First-principles data

DFT-PBE gives a (11-20)-oriented MgTiNi<sub>2</sub>Bi<sub>2</sub> surface (R3m, rhombohedral) (4.3 Å thin film) an electron affinity of 3.59 eV.
DFT (LDA) gives a neutral P-site vacancy in BaPtP (P2<sub>1</sub>3, cubic) (pure-element reservoirs, 24-atom supercell) a defect formation enthalpy ΔH<sub>f</sub> of 3.16 eV.
PBE+D3 predicts that the (10-10) surface of cinnabar CdTe (P3121) (9.1 Å film) (remark: doubtful: it includes the strain energy of another functional's geometry) has a specific surface energy of 0.68 J m⁻².
PBE+D3(BJ) predicts that a sheet of TiSn2S6 (C2/m) (2 layers) has an ionization energy of 6.37 eV.
DFT-PBE predicts that a neutral O-site vacancy in MgNiO<sub>2</sub> (R-3m, rhombohedral) (28-atom supercell) has a total spin magnetic moment of the cell of 12 μB and a maximum atom-resolved spin moment of 1.542 μB.
LDA+U predicts that HfVO<sub>4</sub> (Pmc2<sub>1</sub>, orthorhombic) has a maximum atom-resolved spin moment of 1.051 μB.
DFT-PBEsol gives the (100) surface of ScAu2 (I4/mmm) (8.8 Å film) a mean nearest-neighbour distance of 2.788 Å, a film thickness (nucleus to nucleus) of 6.925 Å and a separation of the closest pair of atoms of 2.759 Å.
PBE+D3(BJ) predicts that a sheet of Bi<sub>4</sub>S<sub>3</sub>Te<sub>3</sub> (C2/m, monoclinic) (layer count 1) has a mean nearest-neighbour distance of 2.870 Å, an out-of-plane distance between the outermost atoms of 7.347 Å, a cell length a of 4.182 Å and a lattice parameter b of 7.243 Å.
DFT-PBE predicts that Zr<sub>2</sub>TiC<sub>3</sub> (Immm, orthorhombic) has a cell length a of 3.249 Å, a lattice parameter b of 4.607 Å, a c lattice constant of 9.732 Å, a mass per unit volume of 6.072 g/cm3, a mean nearest-neighbour distance of 2.269 Å and a separation of the closest pair of atoms of 2.245 Å.
DFT-PBEsol gives Pt<sub>2</sub>GeSi (P2<sub>1</sub>/m, monoclinic) a cell length a of 5.662 Å, a lattice parameter b of 3.640 Å, a c lattice constant of 6.050 Å, a mass per unit volume of 13.07 g/cm3, a mean nearest-neighbour distance of 2.445 Å and a lattice angle β of the conventional cell of 90.26 °.
DFT-PBEsol gives the (010) surface of Sc2InN3 (Immm) (9.2 Å film) an electron affinity of 2.97 eV.
DFT-PBEsol gives a neutral C-on-N antisite defect in Hf<sub>5</sub>CN<sub>4</sub> (I4/m, tetragonal) (30-atom supercell) an average outward breathing displacement of the defect's nearest neighbours of -0.017 Å and a largest displacement of a host atom of 0.024 Å.
DFT-PBEsol gives a neutral Au-on-In antisite defect (4-fold site) in RbAu<sub>4</sub>In<sub>6</sub> (P-6m2, hexagonal) (pure-element reservoirs, 33-atom supercell) a defect formation enthalpy ΔH<sub>f</sub> of 0.42 eV.
DFT-PBEsol predicts that a neutral Sb interstitial in aluminum antimonide (Cmc2<sub>1</sub>, orthorhombic) (32-atom supercell at +0.5% equibiaxial strain parallel to (11-20), Al-rich growth conditions) has a defect formation enthalpy ΔH<sub>f</sub> of 2.61 eV.
PET-OMat-S (machine-learned potential) predicts that Be2Ge2As3P (Pm) has an enthalpy of formation of -0.15 eV per atom.
DFT-PBEsol predicts that a Bi dopant on a W site in TaTiW<sub>2</sub> (P2/m, monoclinic) (Bi doping level: 6.25%) has an electronic DOS in a window of about ±0.4 eV centered on the Fermi energy of 0.984 states/eV per atom.
DFT-PBEsol predicts that InScO<sub>3</sub> (R3c, rhombohedral) has a theoretical E<sub>g</sub> (direct) of 2.621 eV.
DFT-r2SCAN gives a neutral Ti-site vacancy (site 2 of 2) in NbTi<sub>3</sub>O<sub>8</sub> (Cmmm, orthorhombic) (24-atom supercell) an electronic DOS in a window of about ±0.4 eV centered on the Fermi energy of 0.490 states/eV per atom.
rSCAN gives 3C-silicon carbide (remark: doubtful: it includes the strain energy of another functional's geometry) an enthalpy of formation of -0.36 eV per atom. In experiments on it, the formation enthalpy is -65.3 kJ/mol (cubic, beta, 298.15 K).
PET-OMAD-S (machine-learned potential) gives the (110) surface of CuSnP2 (I-42d) (5.9 Å film) a specific surface energy of 0.81 J m⁻².
PBEsol+D3(BJ) gives a neutral S-on-C antisite defect in Ga<sub>2</sub>CS (R3m, rhombohedral) (pure-element reservoirs, 28-atom supercell) (remark: doubtful: it includes the strain energy of another functional's geometry) a defect formation enthalpy ΔH<sub>f</sub> of -1.18 eV.
r2SCAN+rVV10 gives the (111) surface of Cr (Im-3m) (11.4 Å film) an electronic DOS in a window of about ±0.2 eV centered on the Fermi energy of 0.946 states/eV per atom.
DFT-r2SCAN gives a neutral Al-site vacancy in BAlSb<sub>2</sub> (R3m, rhombohedral) (28-atom supercell) an electronic DOS in a window of about ±0.4 eV centered on the Fermi energy of 0.182 states/eV per atom.
DFT (LDA) gives Fe3Si (Fm-3m) (remark: doubtful: the average over energy may be far from the value at the Fermi level itself, and can even change the other way) a degree of spin polarisation around E<sub>F</sub> of 25.68 %.